NiMg2Si (P63/mmc, no. 194) by r²SCAN => G-modulus 60.8 GPa, Young's modulus (Y) 147 GPa, Poisson coefficient 0.21, density 3.60 g/cm3, K 75.4 GPa, Ranganathan–Ostoja-Starzewski anisotropy index 0.50
HfMg14Ca (P4/mmm, no. 123) by r²SCAN => G-modulus 16.5 GPa, Young's modulus (Y) 43.5 GPa, Poisson coefficient 0.32, density 2.50 g/cm3, K 39.2 GPa, Ranganathan–Ostoja-Starzewski anisotropy index 13
V10Mg9O24 (P-1, no. 2) by r²SCAN+U => G-modulus 75.0 GPa, Young's modulus (Y) 196 GPa, Poisson coefficient 0.31, density 4.07 g/cm3, K 170 GPa, Ranganathan–Ostoja-Starzewski anisotropy index 0.64
MnIr5Al4 (P4/mmm) by r²SCAN => G-modulus 134 GPa, Young's modulus (Y) 339 GPa, Poisson coefficient 0.27, density 13.8 g/cm3, K 243 GPa, Ranganathan–Ostoja-Starzewski anisotropy index 0.04
La5Si3O13 (P63/m, no. 176) by r²SCAN => G-modulus 48.0 GPa, Young's modulus (Y) 128 GPa, Poisson coefficient 0.33, density 5.47 g/cm3, K 126 GPa, Ranganathan–Ostoja-Starzewski anisotropy index 0.18
Zr2Pd3Au3 (R32) by r²SCAN => G-modulus 29.5 GPa, Young's modulus (Y) 83.7 GPa, Poisson coefficient 0.42, density 13 g/cm3, K 170 GPa, Ranganathan–Ostoja-Starzewski anisotropy index 16
Zn4NiSc5 (P4/mmm, no. 123) by r²SCAN => G-modulus 48.3 GPa, Young's modulus (Y) 123 GPa, Poisson coefficient 0.27, density 5.07 g/cm3, K 88.0 GPa, Ranganathan–Ostoja-Starzewski anisotropy index 0.80
double perovskite barium indium tantalate by r²SCAN => G-modulus 89.2 GPa, Young's modulus (Y) 226 GPa, Poisson coefficient 0.26, density 7.73 g/cm3, K 160 GPa, Ranganathan–Ostoja-Starzewski anisotropy index 0.00